{"compound": "GaN(0001) with three F for every four top Ga atoms", "system": "recoil ejection of F from the surface, 5.735 eV F recoil perpendicular to and away from the surface, outermost site, 1 F–Ga surface bond, cell area 1.05 nm², 0 K, one run", "method": "r²SCAN molecular dynamics", "E_⊥(F) at t = 7.38 fs [eV]": 4.35, "E_⊥(F) at t = 16.32 fs [eV]": 2.73, "E_⊥(F) at t = 25.64 fs [eV]": 1.76, "E_⊥(F) at t = 39.69 fs [eV]": 1.14, "E_⊥(F) at t = 56.3 fs [eV]": 0.81}